Simulation summary

- R3m InSe(0001) on R-3m Ba3P2O8(0001): r2SCAN+rVV10 with HSE06 band edges valence band discontinuity ΔEv (positive if higher in InSe) -0.04 eV, conduction band discontinuity ΔEc (positive if higher in InSe) -5.97 eV
- BaSe₃(001) [P4̄2₁m] on Y₂Ti₂O₇(100) [Fd3̄m]: r2SCAN+rVV10 with HSE06 band edges valence band discontinuity ΔEv (positive if higher in BaSe₃) 2.20 eV, conduction band discontinuity ΔEc (positive if higher in BaSe₃) -0.45 eV
- GaP(110) [F4̄3m] on MoS₂(0001) [P6₃/mmc]: r2SCAN+rVV10 with HSE06 band edges valence band discontinuity ΔEv (positive if higher in GaP) -0.14 eV, conduction band discontinuity ΔEc (positive if higher in GaP) 0.62 eV
- P63mc CdS(10-10) on F-43m YNiBi(100): r2SCAN+rVV10 with HSE06 band edges valence band discontinuity ΔEv (positive if higher in CdS) -2.52 eV, conduction band discontinuity ΔEc (positive if higher in CdS) -0.54 eV
- InGaAs₂(112) [P4̄m2] [zincblende (110)] on CdGeAs₂(110) [I4̄2d], lattice match 3: r2SCAN+rVV10 (remark: not checked against measurements) valence band discontinuity ΔEv (positive if higher in InGaAs₂) 0.03 eV, conduction band discontinuity ΔEc (positive if higher in InGaAs₂) 0.15 eV
- P-4m2 InGaP2(100) [zincblende (110)] on P63/mmc AgCoO2(10-10): r2SCAN+rVV10 with HSE06 band edges valence band discontinuity ΔEv (positive if higher in InGaP₂) 0.86 eV, conduction band discontinuity ΔEc (positive if higher in InGaP₂) -0.15 eV
- ZnAs₂(100) [P2₁/c] on BiI₃(011̄2) [R3̄]: r2SCAN+rVV10 with HSE06 band edges valence band discontinuity ΔEv (positive if higher in ZnAs₂) 1.68 eV
- KBiS₂(112̄0) [R3̄m] on Ag₂SiO₃(001) [P2₁2₁2₁]: r2SCAN+rVV10 with HSE06 band edges valence band discontinuity ΔEv (positive if higher in KBiS₂) -0.22 eV
- CuI(100) [F4̄3m] on MgGeAs₂(001) [I4̄2d]: r2SCAN+rVV10 (remark: not checked against measurements) valence band discontinuity ΔEv (positive if higher in CuI) 0.97 eV, conduction band discontinuity ΔEc (positive if higher in CuI) 1.28 eV
- PrBr₃(112̄0) [P6₃/m] on InGaSb₂(001) [P4̄m2] [zincblende (100)]: r2SCAN+rVV10 with HSE06 band edges (remark: 4f levels left out) valence band discontinuity ΔEv (positive if higher in PrBr₃) -3.48 eV, conduction band discontinuity ΔEc (positive if higher in PrBr₃) 0.71 eV
- I-42m NiSi3P4(102) on P21/m ZrS3(001): r2SCAN+rVV10 with HSE06 band edges valence band discontinuity ΔEv (positive if higher in NiSi₃P₄) 1.19 eV, conduction band discontinuity ΔEc (positive if higher in NiSi₃P₄) 0.13 eV
- BaCu₂O₂(001) [I4₁/amd] on LaCuOSe(102) [P4/nmm]: r2SCAN+rVV10 with HSE06 band edges valence band discontinuity ΔEv (positive if higher in BaCu₂O₂) -0.73 eV, conduction band discontinuity ΔEc (positive if higher in BaCu₂O₂) -0.77 eV
- PbTiO₃(100) [P4mm] on CdSe(0001)A [P6₃mc]: r2SCAN+rVV10 with HSE06 band edges valence band discontinuity ΔEv (positive if higher in PbTiO₃) -0.81 eV, conduction band discontinuity ΔEc (positive if higher in PbTiO₃) 0.59 eV
- Y₂Si₂O₇(110) [C2/m] on InSe(0001) [P6₃/mmc]: r2SCAN+rVV10 with HSE06 band edges valence band discontinuity ΔEv (positive if higher in Y₂Si₂O₇) -1.82 eV, conduction band discontinuity ΔEc (positive if higher in Y₂Si₂O₇) 3.67 eV
- BaMoO₄(001) [I4₁/a] on SrTiN₂(001) [P4/nmm]: r2SCAN+rVV10 with HSE06 band edges valence band discontinuity ΔEv (positive if higher in BaMoO₄) -3.67 eV, conduction band discontinuity ΔEc (positive if higher in BaMoO₄) -0.07 eV
- AgI(110) [F4̄3m] on InGaSb₂(112) [P4̄m2] [zincblende (110)], lattice match 2: HSE (remark: not checked against measurements) valence band discontinuity ΔEv (positive if higher in AgI) -1.22 eV, conduction band discontinuity ΔEc (positive if higher in AgI) 0.94 eV